DFT results

| formula | system | method | remark | result |
|---|---|---|---|---|
| [Sb(H2PO4)(OH)2(H2O)2] in water | roughly square pyramidal, singlet, ligand bound by 1 phosphoryl O, protonated at phosphoryl O ×2; ligand, in any protonation state: phosphate | ωB97M-V/SMD//B3LYP-D4 with 12 explicit outer waters | - | total intrinsic atomic orbital charge on the outer waters 0.07 e |
| Si(111), with one H on each top Si atom | O atom (in H2O4Ru; bonded to Ru, and to 2 Si of the surface; one of 2 alike) of reacted RuO4 (split into Ru (on Si), 2 × OH (with H from the slab, on Si) and 2 × O (on Si)), coverage 0.87 per nm² | r2SCAN on r2SCAN+rVV10 geometries | other products may be lower; less sure, as electrons probably drifted into a level that the hole pulls down | Bader charge of O (with the core hole, counting its charge) -0.98 e; adsorbate's gain of Bader electrons with the core hole (which overstates the charge transfer) 0.33 |
| nickel–arsenic neutral-atom pair in isolation | lowest state identified, spin-unrestricted SCF | scalar-relativistic r2SCAN | - | net number of unpaired spins (2 Å apart) 3 |
| bixbyite diindium trioxide | Bi on the In site, lowest-energy configuration for each charge state | HSE06 hybrid DFT | the supercell may bias an open shell's anisotropy; not checked against measurements | lowest principal value of the elastic dipole (positive if it expands the crystal) (charge +1, Fermi level at the valence band top) 6.3 eV; middle principal value of the elastic dipole (positive if it expands the crystal) (charge +1, Fermi level at the valence band top) 6.7 eV; highest principal value of the elastic dipole (positive if it expands the crystal) (charge +1, Fermi level at the valence band top) 7.0 eV |
| N dangling bond (backed by two Si) with S in place of the N near the interface of SiO2 on Si3N4 | at a depth of 6.0 Å in amorphous Si3N4 from interface 2 | HSE06 hybrid DFT | one site in one model | net spin moment (charge state +1) 1 μB; length of the S atom's shortest bond, to Si (charge state +1) 2.136 Å; intrinsic atomic orbital (IAO) charge of the S atom (charge state +1) -0.15 e; largest Hirshfeld spin of one atom, on S (charge state +1) 0.38 μB |
| RuF on C/Ru(0001) at an C precoverage of 3.9 atoms/nm² | lateral cell area: 1.02 nm² | optB88-vdW//rev-vdW-DF2 | the same calculation in rev-vdW-DF2 missed its lab check on clean surfaces; the search may have missed a lower arrangement of the layer | formation energy (against Ru(s), HF(g) and H2(g)) 0.30 eV; change in adsorption energy from the clean surface (positive if weaker) 0.18 eV |
| gas-phase reaction IrCp(CO)(PF3) → IrCp(CO) + PF3 | - | PBE0-D3(BJ) | - | Ir-P distance to the leaving ligand in the reactant 2.129 Å; total Wiberg-Mayer bond order to the leaving ligand 0.97; relaxed force constant of the bond that breaks 360 N/m; Bader charge on the leaving ligand in the reactant 0.08 e; electronic dissociation energy to unrelaxed fragments 315 kJ/mol |
| ALD surface step Al(CH3CH(CH2)CH3)F2* → AlF2* + CH3CH(CH2)CH3* on the Al/Ni-terminated NiAl(110) slab | - | RPBE//rev-vdW-DF2 | - | activation barrier from the adsorbed reactant 0.95 eV; energy of the transition state relative to the gas-phase reactant 0.07 eV |
| amorphous HfO2 with 6.7 OH per nm² | reaction O-[C5H13O2Si]* + MoO2Cl2 → O-MoOCl2(O[C5H13O2Si])* at a full inhibitor layer of trimethoxy(propyl)silane (bound by Si(nPr)(OMe)3 + H* → SiC5H13O2* + CH4O; 2.5 per nm²), 1.19 nm² cell, gas at 10 Pa | transition-state theory on rev-vdW-DF2//r2SCAN+rVV10 | not checked against measurements; an unconfirmed saddle; one patch of a glass that a learned potential made; the product can fall back, so it assumes a further step that takes 1 s; with estimated vibrations | log10 of the net rate per site in s⁻¹, ignoring competing reactions (250 °C) -13.4; log10 of the net rate per site in s⁻¹, ignoring competing reactions (400 °C) -13.5; log10 of the net rate per site in s⁻¹, ignoring competing reactions (550 °C) -13.5 |
| OH-terminated α-cristobalite SiO2(101) bearing 4.9 single Si–OH groups per square nanometer | N atom (in C6H17HfN2; bonded to 2 C and Hf; one of 2 alike) of the adsorbed product of the step O-Hf(NEtMe)3* + H2 → O-HfH(NEtMe)2* + HNEtMe (earlier: Hf(NEtMe)4 binds at O-H and loses NEtMe as HNEtMe), adsorption density 0.61 nm⁻² | r2SCAN+rVV10 | the product may have lower forms | shortest bond length N-C 1.45 Å; longest bond length N-C 1.46 Å; bond length N-Hf 2.01 Å; height above the adsorbate-free surface's top heavy atom 2.5 Å |
| zinc-blende GeSi | Al on the Si site | DD-RSH-CAM | may be too deep; this method missed its lab check | transition level above valence band (0/-1) 0.19 eV; transition level below conduction band (0/-1) 0.82 eV |
| aqueous [Mn(OH)(H2O)5]⁺ ion | octahedral, S = 5/2 | B3LYP-D4/C-PCM with no outer waters | - | O-H bond length of the most positive H 0.971 Å; zero-point energy 341.2 kJ/mol; coordination number of Mn 6 |
| cleavage of hydrogen from surface-bound CH3C(CH)CH3, with CH3C(C)CH3 and H both staying adsorbed, on TaSi2(10-12) terminated by silicon | - | RPBE//rev-vdW-DF2 | - | activation barrier from the adsorbed reactant 1.19 eV |
| reaction Rh(hfac)(CO)2(g) + 2 CH3CH2OH(g) → Rh(s) + 2 CH2CO(g) + 3/2 C2H2(g) + 4 CO(g) + 6 HF(g) | hfac: hexafluoroacetylacetonate | RPBE//rev-vdW-DF2 | this method missed its lab check, putting depositions too far uphill | electronic reaction energy 6.18 eV; reaction free energy with each gas at 1 bar (200 °C) -2.44 eV; reaction free energy with each gas at 1 bar (300 °C) -4.05 eV; reaction free energy with each gas at 1 bar (400 °C) -5.65 eV |
| Al–Cl scission on Al/Ir-terminated IrAl(110) (*Al(CH3CH(CH2)CH3)Cl → *Al(CH3CH(CH2)CH3) + *Cl) | - | harmonic transition-state theory on optB88-vdW//rev-vdW-DF2 | the same calculation in rev-vdW-DF2 missed its lab check on barriers | log10 of the forward rate constant in s⁻¹ (200 °C) 9.6; log10 of the forward rate constant in s⁻¹ (300 °C) 10.1; log10 of the forward rate constant in s⁻¹ (400 °C) 10.4; log10 of the backward rate constant in s⁻¹ (300 °C, per site at unit coverages) 11.9 |
| 4H-carborundum | Pt on the Si site, 4H structure, defect on Si_h with net charge -1 and 3 unpaired electrons, carrier scattering not included, 1e20 defects per cm³, mean over crystal directions | HSE06 (partly with r2SCAN force constants) + T-matrix and Boltzmann transport | the same calculation in r2SCAN missed its lab check on dopants that give free carriers; the defect's scattering is probably a little low; leaves out scattering by the defect's spin or reorientation; from a small supercell, whose images affect the defect strongly | lattice thermal conductivity at 200 K 183 W/(m K); lattice thermal conductivity at 400 K 117 W/(m K); lattice thermal conductivity at 600 K 87.5 W/(m K) |